We ran rev-vdW-DF2 on gaseous Ga2(NEt2)2H4 (from the crystal with space group P21/c, 2 formula units per primitive cell, hypothetical packing copied from the Al analogue) and found that its dipole moment is 0.00 D and its mean Ga-N bond length is 2.035 Å.
When gaseous Ir(CH3O)(CO)3 is calculated with ωB97X-D3(BJ), the dipole moment is 0.71 D.
When gaseous HfI(OMe)3 is calculated with PBE0-D3(BJ), the dipole moment is 3.97 D, the HOMO energy is -7.16 eV, the calculated HOMO-LUMO gap is 6.69 eV, the zero-point energy is 328.2 kJ/mol, the standard entropy at 298 K is 513 J/(mol K) and the harmonic wavenumber of the strongest infrared band is 1223 cm-1.
When gaseous Al(NH2NH)(CH3)Cl is calculated with ωB97X-D3(BJ), the dipole moment is 3.46 D.
When gaseous ZnEt2 is calculated with PBE0-D3(BJ), the dipole moment is 0.19 D, the HOMO energy is -6.54 eV, the calculated HOMO-LUMO gap is 6.18 eV, the zero-point energy is 337.9 kJ/mol, the standard entropy at 298 K is 377 J/(mol K) and the harmonic wavenumber of the strongest infrared band is 3025 cm-1.
We ran ωB97M-V without VV10//ωB97X-D3(BJ) on gaseous AlH3(NEtMe2) (name: (ethyldimethylamine)trihydridoaluminium (DMEAA)) and found that its dipole moment is 5.30 D.
We ran ωB97M-V without VV10//ωB97X-D3(BJ) on gaseous GeMe(NH2) (name: amido(methyl)germanium) and found that its dipole moment is 1.13 D.
We ran ωB97M-V without VV10//ωB97X-D3(BJ) on gaseous PdS (name: palladium monosulfide) and found that its dipole moment is 3.00 D.